Simulation summary

We ran r²SCAN on GaNiMgSr [R3m, no. 160] and found that its ħω_p is 4.40 eV, its r.m.s. Fermi speed is 5.81 ×10⁵ m/s, its interconnect figure of merit ρλ is 16.0 ×10⁻¹⁶ Ω m², its minimum plasma frequency is 2.02 eV, its ħω_p (max) is 5.20 eV and its ρλ product along the best axis is 12.0 ×10⁻¹⁶ Ω m².

When AgIr$_2$Ca$_6$ [Immm, no. 71] is calculated with r²SCAN, the ħω_p is 2.22 eV, the r.m.s. Fermi speed is 3.21 ×10⁵ m/s, the interconnect figure of merit ρλ is 34.2 ×10⁻¹⁶ Ω m², the minimum plasma frequency is 2.14 eV, the ħω_p (max) is 2.29 eV and the ρλ product along the best axis is 31.6 ×10⁻¹⁶ Ω m².